First-principles data

DFT (r2SCAN) run on double perovskite IrO6Sr2Zn (No. 14) finished: calculated density = 7.09 g/cm3, decomposition energy (negative if stable) = -29 meV/atom, atomisation energy per atom = 4.93 eV per atom
r²SCAN+rVV10 run on Br9Rb7 (No. 10) finished: V/N = 40.4 Å³ per atom